* wakefieldite (YVO4), geometry optimized with r2SCAN: r²SCAN with independent particles and G0W0's gap, at long wavelengths refraction index 1.99, birefringence 0.159; vs measured: refractive index = 2.1 (tetragonal, single crystal, average index), size of the birefringence = 0.2225 (single crystal, at 633 nm, 298 K)
* chalcopyrite AgInSe2 (I-42d), r2SCAN+rVV10 optimized structure: r²SCAN+rVV10 with independent particles and G0W0's gap (remark: at long wavelengths) refraction index 2.71, birefringence 0.00863; vs measured: refractive index = 2.62 (chalcopyrite, at 10600 nm), size of the birefringence = 0.003 (ne > no)